DFT results

With r²SCAN+D3(BJ), we obtain for SnCl3Br [Pmn21] (at 3 GPa) a lowest optical phonon at the zone centre (negative if imaginary) of 42.97 cm⁻¹.